We ran r²SCAN on HSE06 geometries on Al_Si–In_Si in diamond cubic Si in Fd-3m (charge -1, spin 1/2, about C3v symmetry, nucleus: Si with 4 Si at 2.35 to 2.36 Å, 7.92 Å from the atom with the most spin, mean of 3 alike) (remark: the isotropic part lacks core polarization) and found that its isotropic ²⁹Si hyperfine coupling a is -11.8 MHz and its axial ²⁹Si hyperfine coupling b (A∥ = a + 2b) is -1.70 MHz.